formula  symmetry  system  method  result
Mo2 S5 Te1 W1  P3m1  biaxial ε∥ = +1%, (0001) plane  SevenNet-l3i5+D3(BJ) (machine-learned potential)  V/N 18.5 Å³ per atom
Hf2 S2 Se4 Sn1  P3m1  biaxial ε∥ = +1.5%, (0001) plane  optB86b-vdW  calculated minimum vertical band gap 1.268 eV
Ca3 S2 Te1  P-3m1  biaxial ε∥ = -1.5%, (0001) plane  r2SCAN+D4  calculated bandgap energy 1.41 eV
monoclinic InTaO4  -  -  DFT-r2SCAN  lowest ω_opt(Γ) (< 0 if imaginary) 108.3 1/cm; average ε∞ 4.494; zero-frequency electronic refractive index (directional average) 2.120
ThCr2Si2-type LaNi2As2  -  biaxial ε∥ = +0.75%, (001) plane  PET-MAD-S 1.6 (machine-learned potential)  lowest ω_opt(Γ) (< 0 if imaginary) -34.53 1/cm
zinc-blende BeTe  -  biaxial ε∥ = +0.5%, (111) plane  PET-OMAD-S+D3(BJ) (machine-learned potential)  elastic strain energy 0.460 meV atom⁻¹; mean in-plane stress (negative in compression) 0.707 GPa
LaFe2C2  I4/mmm  -  DFT-PBEsol  lowest ω_opt(Γ) (< 0 if imaginary) 105.0 1/cm
B2 Hf1 Ni2  I4/mmm  -  PBEsol+SOC  DOS within ~0.2 eV of EF 0.537 states/eV per atom